## H-covered Si(001)-2×1, reaction CH3(g) + H* → CH4(g) (abstraction by a radical) at a surface Ge atom next to Si, 2.36 nm² cell
rev-vdW-DF2//r2SCAN+rVV10 results
remark: not checked against measurements
adsorption energy E_ads of the reactant (negative = exothermic): -0.14 eV
final-state energy with the by-product desorbed, referenced to the isolated reactants: -1.62 eV
reaction energy ΔE from non-interacting reactants to adsorbed products, desorption not included: -1.76 eV
ΔE_des (gaseous product): 0.14 eV

## α-cristobalite SiO2(101) with 4.9 single silanols per nm², reaction O-SbCl2* + H → O-SbCl* + HCl (ligand's removal by a hydrogen atom; following O-H* + SbCl3 → O-SbCl2* + HCl; the grafted Sb is bonded to one O of the surface), 1.63 nm² cell
rev-vdW-DF2//r2SCAN+rVV10 results
remark: not checked against measurements
E_ads before reaction (negative = bound): -0.10 eV
energy change on going from the separated reactants to the separated products: -0.75 eV
overall reaction energy at the best site found, separated reactants to separated products: -0.90 eV
product-complex energy relative to the separated reactants (products adsorbed, not yet desorbed): -1.13 eV
energy required to desorb the gaseous product: 0.38 eV

## clean GaP(110), reaction GaCl3(g) → GaCl2* + Cl* (dissociative adsorption; GaCl2 goes to the P atom and Cl to the Ga atom) at two bonded surface atoms (bare Ga and bare P), 1.25 nm² cell
r2SCAN+rVV10 results
remark: not checked against measurements
adsorption energy E_ads of the reactant (negative = exothermic): -2.49 eV
relative energy of the product (non-interacting reactants taken as zero): -1.86 eV

## CH3-passivated Si(111) with one CH3 per outermost Si atom, etch step (*Si)3Si(CH3) + HCl(g) → (*Si)3SiCl + CH4(g) (HCl replacing CH3), cell area 1.15 nm²
RPBE//r2SCAN+rVV10 results
remark: not checked against measurements
adsorption energy E_ads before reaction (negative = exothermic): 0.03 eV
ΣE(isolated products) − ΣE(isolated reactants): -1.31 eV
adsorbed product complex energy with respect to the isolated reactants: -1.26 eV
E_des of the gaseous product: -0.05 eV

## NH2/NH-terminated β-Si3N4(0001) (6.0 NH2 nm⁻², 6.0 NH nm⁻²), reaction N-SiH2(NEt2)* + NH2 → N-SiH(NH2)(NEt2)* + H (ligand's substitution by a radical; following N-H* + SiH2(NEt2)2 → N-SiH2(NEt2)* + HNEt2; the grafted Si is bonded to one NH of the surface), 1.50 nm² supercell
RPBE//r2SCAN+rVV10 results
remark: not checked against measurements; an electron probably moves on adsorption; the surface has already gained unpaired spins
E_ads before reaction (negative = bound): -0.10 eV

## Ge(111) surface with each topmost Ge atom bonded to one H atom, etch step (*Ge)GeH3 + H2O(g) → *GeH + GeH3(OH)(g) (H2O breaking the last Ge-Ge back bond), cell area 1.25 nm²
r2SCAN+rVV10 results
remark: not checked against measurements
adsorption energy E_ads before reaction (negative = exothermic): -0.14 eV
ΣE(isolated products) − ΣE(isolated reactants): 0.50 eV
adsorbed product complex energy with respect to the isolated reactants: 0.27 eV
E_des of the gaseous product: 0.23 eV

## bare monoclinic ZrO2(-111), ligand transfer O* + SiF4 → O-SiF3* + F*, which hands F to a top Zr atom (originally bonded to 6 O), 1.33 nm² cell
rev-vdW-DF2//r2SCAN+rVV10 results
remark: not checked against measurements
E_ads before reaction (negative = bound): -1.58 eV
energy change from the separated reactants to the product: -1.75 eV

## InAs(110) surface without adsorbates, reaction NH3 → NH2* + H* (dissociative adsorption), 1.57 nm² supercell
ωB97M-V//r2SCAN+rVV10 results
remark: not checked against measurements
E_ads before reaction (negative = bound): -1.16 eV
energy change on going from the separated reactants to the product: 0.50 eV
reaction energy for the lowest-energy site found, from separated reactants to product: 0.15 eV

## InF3(01-12), ligand transfer F* + SiCl(CH3)3 → Cl* + SiF(CH3)3, which hands Cl to a top In atom (originally bonded to 6 F), 1.17 nm² cell
ωB97M-V//r2SCAN+rVV10 results
remark: not checked against measurements
E_ads before reaction (negative = bound): -0.46 eV
energy change of reaction, separated reactants to products after desorption: -0.71 eV
final-state energy before desorption, relative to the separated reactants: -1.30 eV
E_des(product): 0.58 eV

## amorphous Al2O3 surface bearing 7.2 OH per square nanometre, etch step HCl(g) → Cl (held as an anion, near the surface but with no covalent bond to it) + H (on 1 OH), with the surface's O-H formed, and O-H parted (HCl splitting its H-Cl bond, starting over Al and O), 1.11 nm² supercell
HSE06-D3(BJ)//r2SCAN+rVV10 results
remark: not checked against measurements; one patch of a glass that a learned potential made; the surface is metastable, as it has a lower form
E_ads before reaction (negative = bound): -0.53 eV
energy change from the separated reactants to the product: -1.35 eV

## otherwise H-covered diamond(001)-2×1, reaction H(g) + Cl* → HCl(g) (abstraction by a radical) at a surface C atom, a neighbouring C bears H, 1.01 nm² cell
ωB97M-V//r2SCAN+rVV10 with a CCSD(T) cluster correction results
remark: not checked against measurements
E_ads before reaction (negative = bound): 0.01 eV
energy change on going from the separated reactants to the separated products: -0.51 eV
product-complex energy relative to the separated reactants (products adsorbed, not yet desorbed): -0.70 eV
energy required to desorb the gaseous product: 0.19 eV

## InP(110) surface without adsorbates, reaction H2 → H* + H* (dissociative adsorption), 1.47 nm² supercell
r2SCAN+rVV10 results
remark: not checked against measurements
E_ads before reaction (negative = bound): -0.10 eV
energy change on going from the separated reactants to the product: 0.16 eV
reaction energy for the lowest-energy site found, from separated reactants to product: -0.28 eV

## OH/H2O-terminated GaN(0001) in a 3:1 ratio over all outermost Ga atoms, reaction O-H* + TiCl4 → O-TiCl3* + HCl (first ligand exchange), 1.05 nm² supercell
HSE06-D3(BJ)//r2SCAN+rVV10 results
remark: not checked against measurements; other bonds change too; the polar slab has an unscreened field
E_ads before reaction (negative = bound): -1.77 eV
energy change on going from the separated reactants to the separated products: -1.23 eV
product-complex energy relative to the separated reactants (products adsorbed, not yet desorbed): -1.83 eV
energy required to desorb the gaseous product: 0.60 eV

## β-ZrF4(-111) surface, ligand transfer F* + SiCl2(CH3)2 → Cl* + SiFCl(CH3)2, which hands Cl to a top Zr atom (originally bonded to 6 F), 1.80 nm² supercell
ωB97M-V//r2SCAN+rVV10 results
remark: not checked against measurements
E_ads before reaction (negative = bound): -0.72 eV
energy change of reaction, separated reactants to products after desorption: -0.16 eV
final-state energy before desorption, relative to the separated reactants: -0.71 eV
E_des(product): 0.55 eV

## (111) face of Cu2O with no preadsorbed species, etch step *Cu + *OH + HBr(g) → *Cu-Br + H2O(g) (HBr turning OH into H2O; once the site has reacted with 1 HBr), cell area 1.24 nm²
rev-vdW-DF2//r2SCAN+rVV10 results
remark: not checked against measurements; the surface is metastable, as it has a lower form
adsorption energy E_ads before reaction (negative = exothermic): -0.79 eV
ΣE(isolated products) − ΣE(isolated reactants): -1.32 eV
adsorbed product complex energy with respect to the isolated reactants: -1.94 eV
E_des of the gaseous product: 0.62 eV

## alpha-AlF3 (01-12), 6-fold coordinated site, ligand transfer F* + HI → I* + HF, which hands I to a top Al atom (originally bonded to 6 F), 1.92 nm² supercell
r2SCAN+rVV10 results
remark: not checked against measurements
E_ads before reaction (negative = bound): -0.84 eV
energy change of reaction, separated reactants to products after desorption: 0.51 eV
final-state energy before desorption, relative to the separated reactants: -1.11 eV
E_des(product): 1.62 eV

## TiN(111) surface with every next-layer N site occupied by NH, reaction N-TiI3* + NH3 → N-TiI2(NH2)* + HI (co-reactant's ligand exchange; following N-H* + TiI4 → N-TiI3* + HI; the grafted Ti is bonded to one N and two NH of the surface), 0.93 nm² supercell
rev-vdW-DF2//r2SCAN+rVV10 results
remark: not checked against measurements; the reference surface isn't in its lowest form
E_ads before reaction (negative = bound): -0.73 eV
energy change on going from the separated reactants to the separated products: 1.22 eV
overall reaction energy at the best site found, separated reactants to separated products: 0.84 eV
product-complex energy relative to the separated reactants (products adsorbed, not yet desorbed): 0.96 eV
energy required to desorb the gaseous product: 0.26 eV

## clean GaAs(111)B-2×2, reaction H2O(g) → OH* + H* (dissociative adsorption) at two atoms of one trimer (bare As and bare As), 1.66 nm² cell
HSE06-D3(BJ)//r2SCAN+rVV10 results
remark: not checked against measurements
E_ads before reaction (negative = bound): -0.27 eV

## bare Pt(111) surface, reaction W(CO)6 → W(CO)5* + CO* (dissociative adsorption), 1.07 nm² supercell
r2SCAN+rVV10 results
remark: not checked against measurements; its electronic state is in doubt
E_ads before reaction (negative = bound): -2.79 eV
energy change on going from the separated reactants to the product: -3.82 eV
reaction energy for the lowest-energy site found, from separated reactants to product: -4.03 eV

## otherwise H-covered AlN(0001) surface, reaction N2H4(g) + C2H5* → N2H3* + C2H6(g) (exchange with a surface group; the molecule's H atom bonds to the surface group's C atom, and the rest of the molecule stays on the surface) at a surface Al atom, H on three top atoms in four, a neighbouring Al bears H, 1.00 nm² cell
RPBE//r2SCAN+rVV10 results
remark: not checked against measurements; the surface rearranged as it relaxed
adsorption energy E_ads of the reactant (negative = exothermic): -1.61 eV
final-state energy with the by-product desorbed, referenced to the isolated reactants: -2.36 eV
reaction energy ΔE from non-interacting reactants to adsorbed products, desorption not included: -2.25 eV
ΔE_des (gaseous product): -0.12 eV

## amorphous InGaZnO4 with 6.9 OH per nm², reaction O-InEt2* + H2O → O-InEt(OH)* + C2H6 (co-reactant's ligand exchange; following O-H* + InEt3 → O-InEt2* + C2H6; the grafted In is bonded to two O of the surface), 1.16 nm² cell
rev-vdW-DF2//r2SCAN+rVV10 results
remark: not checked against measurements; one patch of a glass that a learned potential made
adsorption energy E_ads of the reactant (negative = exothermic): -0.79 eV
reaction energy ΔE at the best site sampled, with reactants and products at infinite separation: -1.09 eV

## clean InN (10-10) facet, reaction NH2N(CH3)2(g) → NH2* + N(CH3)2* (dissociative adsorption; NH2 goes to the In atom and N(CH3)2 to the N atom) at two bonded surface atoms (bare In and bare N), 1.61 nm² supercell
r2SCAN+rVV10 results
remark: not checked against measurements; a carrier lies partly on the slab's underside
E_ads before reaction (negative = bound): -2.07 eV
energy change on going from the separated reactants to the product: -2.34 eV

## LaF3 (0001), ligand transfer F* + Al(NMe2)3 → NMe2* + AlF(NMe2)2, which hands NMe2 to a top La atom (originally bonded to 9 F), 1.33 nm² supercell
ωB97M-V//r2SCAN+rVV10 results
remark: not checked against measurements
E_ads before reaction (negative = bound): -2.22 eV
energy change of reaction, separated reactants to products after desorption: 0.65 eV
final-state energy before desorption, relative to the separated reactants: -0.34 eV
E_des(product): 1.00 eV

## (01-12) GaF3 with one additional GaF3 unit, ligand transfer F* + SiCl4 → Cl* + SiFCl3, which hands Cl to the added Ga atom (originally bonded to 6 F), 2.01 nm² supercell
RPBE//r2SCAN+rVV10 results
remark: not checked against measurements
E_ads before reaction (negative = bound): 0.47 eV
final-state energy before desorption, relative to the separated reactants: 0.93 eV
net reaction energy including product desorption, relative to the separated reactants, for the lowest-energy surface form found: -0.79 eV